* low-density a-InGaZnO₄ model with ρ = 4.75 g·cm⁻³, O atom (bonded to 2 Ga and 1 Zn; 3.02 Å from the defect) at an O vacancy holding two H (charge +2; as one H on metal and a hydroxyl; the missing O was bonded to 1 In and 3 Zn; nearest metals Zn at 1.9 Å, In at 1.9 Å, Zn at 2.0 Å, Zn at 3.1 Å and Zn at 3.2 Å): HSE06 on r²SCAN geometries (remark: such values missed their lab check; a learned potential made the glass) quadrupole coupling C_Q of ¹⁷O 5.45 MHz